Computed values

- HfTaSe2Te2 (#6), 2D sheet, 2 layers: PBE+D3(BJ) mean distance to the nearest neighbour 2.683 Å, height between the outermost atoms 9.880 Å, mean spacing of the layers 6.399 Å
- PbSiGe2(11-20) slab (#156), 8.3 Å film: DFT-PBEsol mean distance to the nearest neighbour 2.469 Å, distance between the film's outermost nuclei 7.038 Å, shortest distance between two atoms 2.352 Å
- rutile stannic oxide(100) slab, 7.2 Å film: DFT-PBEsol mean distance to the nearest neighbour 2.033 Å, distance between the film's outermost nuclei 6.890 Å, shortest distance between two atoms 2.015 Å
- beta-Ga2O3 (C2/m), (001) surface, 16.9 Å film: DFT (r2SCAN) mean distance to the nearest neighbour 1.847 Å, distance between the film's outermost nuclei 15.97 Å, shortest distance between two atoms 1.785 Å
- WNbO4(010) slab (#65), 10.6 Å film: DFT-PBEsol mean distance to the nearest neighbour 1.954 Å, distance between the film's outermost nuclei 9.897 Å, shortest distance between two atoms 1.877 Å
- Co3NiCu2(100) slab (#12), 6.2 Å film: DFT-PBE mean distance to the nearest neighbour 2.465 Å, distance between the film's outermost nuclei 4.239 Å, shortest distance between two atoms 2.439 Å
- CoPdGeSi (P4mm), (110) surface, 9.3 Å film: DFT-PBE mean distance to the nearest neighbour 2.373 Å, distance between the film's outermost nuclei 7.228 Å, shortest distance between two atoms 2.246 Å
- L12 TiPd3 (Pm-3m), (111) surface, 6.7 Å film: DFT-PBEsol mean distance to the nearest neighbour 2.663 Å, distance between the film's outermost nuclei 4.421 Å, shortest distance between two atoms 2.631 Å
- MoSSe (P-3m1), sheet, 1 layer: r2SCAN+D3(BJ) mean distance to the nearest neighbour 2.447 Å, height between the outermost atoms 3.215 Å, lattice constant a 3.237 Å
- ordered Sn0.5Ge0.5O2(100) slab (#65), 13.1 Å film: DFT-PBE mean distance to the nearest neighbour 1.929 Å, distance between the film's outermost nuclei 12.69 Å, shortest distance between two atoms 1.826 Å
- BaHfS3 (P3m1), (11-20) surface, 6.7 Å film: DFT-PBEsol mean distance to the nearest neighbour 2.512 Å, distance between the film's outermost nuclei 6.470 Å, shortest distance between two atoms 2.290 Å
- Ta4VC5(010) slab (#71), 4.4 Å film: DFT-PBEsol mean distance to the nearest neighbour 2.111 Å, distance between the film's outermost nuclei 2.508 Å, shortest distance between two atoms 2.066 Å